Simulation summary

| Formula | Space group | System | Theory | Remark | Enthalpy of formation [eV per atom] | experimental value |
|---|---|---|---|---|---|---|
| ThRu2Ge2 | I4/mmm | - | r²SCAN | - | -0.75 | - |
| PtHgSb3 | I4mm | - | MACE-MPA-0 (machine-learned potential) | doubtful: it includes the strain energy of another functional's geometry | 0.13 | - |
| ordered Mg0.5Zn0.5Sc2O4 | F-43m | - | r²SCAN | - | -3.41 | - |
| InTe3 | R3m | - | PBEsol+SOC | doubtful: it includes the strain energy of another functional's geometry | -0.02 | - |
| HfC | P63mc | - | MS2 | doubtful: it includes the strain energy of another functional's geometry | -0.35 | HfC (NaCl-type, Fm-3m): formation enthalpy -208 kJ/mol, or -1.08 eV/atom |
| CoCrO3 | R3c | - | PBE+U | - | -1.80 | - |
| TaAg | Cmmm | - | PET-OMat-S (machine-learned potential) | - | 0.34 | - |
| Ge3Hf3N8 | R3 | - | GGA-PBEsol | doubtful | -0.70 | - |
| Na4Cr3Fe3O12 | F222 | - | PBE+U | - | -1.74 | - |
| ordered GaP0.5As0.5 | R-3m | - | MACE-MPA-0 (machine-learned potential) | - | -0.07 | - |
| CoAgAl2 | P4/mmm | spins ferromagnetic | DFT-LDA | - | -0.39 | - |
| YGaP2 | P-4m2 | - | GGA-PBEsol | - | -0.56 | - |
| In4Al2P5Sb | Cm | - | optB88-vdW | doubtful: it includes the strain energy of another functional's geometry | -0.28 | - |
| ordered Hf0.25Zr0.5Ti0.25Si | Pmm2 | - | DFT-LDA | - | -0.60 | - |
| NbZr2CN2 | I4mm | - | GGA-PBE | - | -1.27 | - |
| KLiSO4 | P63 | - | GGA-PBE | - | -1.93 | - |
| VSnHfSe6 | P3m1 | - | MACE-MPA-0 (machine-learned potential) | doubtful: it includes the strain energy of another functional's geometry | -0.74 | - |
| ordered Ta0.5Nb0.5C | P-6m2 | - | PET-OMAD-S (machine-learned potential) | - | -0.44 | - |
| anti-NiAs-type niobium(III) nitride | - | - | RPBE | - | -1.16 | NbN (phase not stated): formation enthalpy -237.7 kJ/mol (298 K) |
| ScGe2SbTe5 | P3m1 | - | LAK | doubtful: it includes the strain energy of another functional's geometry | -0.29 | - |
| GaBO2Se | Ima2 | - | GGA-PBEsol | - | -1.50 | - |
| TiVO4 | Pmc21 | - | optB86b-vdW | doubtful: it includes the strain energy of another functional's geometry | -2.83 | - |
| LiLaSnP2 | Pmmm | - | PET-OMAD-S (machine-learned potential) | - | -0.74 | - |
| AgCu2Ge | Pm | - | GGA-PBE | - | 0.08 | - |
| MnGeSe3 | R3 | - | GGA-PBEsol | not the ground state; doubtful: it includes the strain energy of another functional's geometry | -0.24 | - |
| Mg2GeZnO4 | P4mm | - | SevenNet-l3i5 (machine-learned potential) | - | -1.82 | - |
| BaSrHfNbO6 | P4/nmm | - | AM05 | doubtful: it includes the strain energy of another functional's geometry | -3.20 | - |
| Ti3C2Al MAX phase | - | - | WC | doubtful: it includes the strain energy of another functional's geometry | -0.88 | - |
| indium(II) sulfide | P63mc | - | GGA-PBE | - | -0.34 | InS (Pnnm): formation enthalpy -138.1 kJ/mol (298.15 K) |
| Hf2Ti2CN3 | R3m | - | r²SCAN | - | -1.77 | - |
| GaAl2P3 | Cmc21 | Cmc21-ordered, unlike-pair fraction 33% | GGA-PBE | - | -0.55 | - |
| In3PAs2 | Imm2 | - | r²SCAN | - | -0.38 | - |